First-principles data

Task: estimate the HSE06 result for the neutral Zn vacancy (site 1 of 2) in ordered Mg₀.₅Zn₀.₅O (P3m1) (cell size N_atoms = 32).
Answer: calculated widest gap near the Fermi level 2.460 eV, calculated gap between filled and empty levels 0.507 eV, net spin moment of the cell 2 μB and largest spin moment on one atom 0.475 μB
Experiment gives Mg0.5Zn0.5O (alloy) a band gap of 4.5 eV (film, metastable solid solution).

Task: estimate the GGA-PBE result for a Bi substitutional on Si (next to 3 Ni and 6 Pd) in Pd₃Ni₃GeSi₂ (P3) (1-in-6 replacement).
Answer: density of states within about 0.4 eV of the Fermi level 0.269 states/eV per atom

Q: What does HSE06@PBE give for the (010) surface of SnGe4Se2Te3 (Cm) (6.2 Å film)?
A: The ionization potential is 4.9 eV.

Task: estimate the r²SCAN result for a (001) slab of CoNiGeSi (slab thickness of about 9 Å, indexed in the ordered cell, Co atoms nearest the surface replaced with Pt).
Answer: work function 4.7 eV

Q: What does LDA give for MoTaS4 (P-6m2)?
A: The density of states within about 0.4 eV of the Fermi level is 0.335 states/eV per atom.

Q: What does GGA-PBEsol give for the (100) surface plane of ordered Hf₀.₅Ti₀.₅O₂ (I4̄m2) (t_film = 5.8 Å)?
A: The electron affinity is 4.1 eV.

Q: What does GGA-PBE give for a P substitutional on Ge (next to 1 Ge and 3 Sn) in SnSi₂Ge₃ (P3m1) (1-in-12 replacement)?
A: The lattice constant a is 4.092 Å, the lattice constant c is 10.09 Å, the mean distance from the doped site to its 4 nearest neighbours is 2.550 Å and the change in volume per atom is -0.780 %.

Task: estimate the RPBE result for the (112̄0) surface plane of ordered Ge₀.₂₅Si₀.₇₅ (R3m) (7.8 Å film with H-terminated surfaces).
Answer: ionization potential 4.6 eV

Q: What does r²SCAN give for the (100) surface of Cd2SSe (Pmn21) (4.2 Å film)?
A: The surface energy is 0.3 J/m².

Task: estimate the HSE06 result for MgZn2S3 (P3m1).
Answer: calculated smallest direct gap 3.611 eV

Task: estimate the rev-vdW-DF2 result for SnGeSb₄Te₄S₄ (Cm).
Answer: energy of mixing from SnGeSb4Te8 and SnGeSb4S8 in the Cm structure 23.72 meV/atom

Q: What does HSE03 give for a 2D form of Zr₄N₄Cl₃Br?
A: The calculated widest gap near the Fermi level is 2.705 eV and the calculated gap between filled and empty levels is 2.705 eV.

Q: What does r²SCAN give for the (112̄0) surface plane of Ca₂PI (R3̄m) (t_film = 17.2 Å)?
A: The electron affinity is 2.2 eV.

Task: estimate the GGA-PBEsol result for a (110) slab of BeSnP₂ (slab thickness of about 10 Å, indexed in the ordered cell, P atoms nearest the surface replaced with As).
Answer: electron affinity 4.7 eV

Q: What does GGA-PBEsol give for fcc Ni?
A: The lattice constant a is 3.463 Å, the density is 9.387 g/cm³, the mean distance to the nearest neighbour is 2.449 Å and the shortest distance between two atoms is 2.449 Å.
As measured, Ni (Fm-3m) has a = 3.52 Å (fcc, 298 K) and a density of 8.9 g/cm³ (fcc, 298 K).

Q: What does GGA-PBE give for a sheet of Sn2Ge2SeS7 (remark: doubtful)?
A: The ionization potential is 6.4 eV.

Q: What does SCAN give for PtMoSe3Te (P3m1)?
A: The density of states within about 0.4 eV of the Fermi level is 0.421 states/eV per atom.

Q: What does GGA-PBE give for Ba₄Zn₂BiSb₃ (Cm) (remark: doubtful: the gap is so narrow that the bands may be inverted)?
A: The hole mass (harmonic mean over directions) is 0.230 m_e.

Q: What does r²SCAN give for V6Bi3Sb (R3m)?
A: The density of states within about 0.4 eV of the Fermi level is 0.827 states/eV per atom and the energy of mixing from V3Sb2 and V3Bi2 in the R-3m structure is 16.59 meV/atom.

Q: What does PBEsol0 give for a neutral native Se interstitial in ordered InSe₀.₇₅S₀.₂₅ (P3m1) (cell size N_atoms = 32)?
A: The calculated widest gap near the Fermi level is 1.438 eV and the calculated gap between filled and empty levels is 1.438 eV.

Q: What does revPBE give for the (110) surface plane of β-Lu₂Si₂O₇ (t_film = 15.8 Å) (remark: doubtful: it includes the strain energy of another functional's geometry)?
A: The surface energy is 0.9 J/m².

Task: estimate the MACE-MPA-0 (machine-learned potential) result for VCo₂NiSi₂ (Pmn2₁) (remark: without LO-TO splitting).
Answer: top optical phonon 388 cm⁻¹

Task: estimate the rev-vdW-DF2 result for neutral Se on the Zr site in ZrSSe (P6₃mc) (24-atom host supercell, chemical potentials taken from the elemental phases).
Answer: defect formation energy 4.7 eV

Task: estimate the GGA-PBEsol result for the (110) surface plane of TaWMo₂ (Fm3̄m) (t_film = 4.5 Å).
Answer: density of states within about 0.2 eV of the Fermi level 0.974 states/eV per atom